First-principles data

Task: estimate the LAK ΔSCF on r2SCAN geometries result for a Zn atom (neighbours O at 1.96, 1.96, 2.00, 2.14 and 2.34 Å; nearest metal Ga at 2.80 Å; 3.02 Å from the defect) at interstitial H (charge +1; as a hydroxyl; nearest metals Zn at 2.4 Å, In at 2.7 Å, Zn at 2.9 Å, Ga at 3.0 Å and Zn at 3.0 Å) in amorphous InGaZnO4 (cooled at 3 K/ps) (remark: not checked against measurements; a learned potential made the glass; includes a lasting rearrangement of the glass; without the cell's charged background, about 0.2 eV higher per unit of positive charge).
Answer: Zn 2p BE shift vs. mean Zn BE of the defect-free film -0.18 eV

Q: What does r2SCAN+rVV10 give for an α-cristobalite SiO2(101) slab with 3.7 HF nm⁻² adsorbed on its F-covered face (initially 4.9 F nm⁻²) (in-plane supercell area: 1.63 nm2) (remark: a rebuilt layer, which a real surface needn't reach; from a provisional projection)?
A: The average ICOHP of the H-O bonds for added H coordinated to 1 O is -9.38 eV and the mean hydrogen–oxygen bond order (ICOBI) for added hydrogen bound to 1 O is 0.75.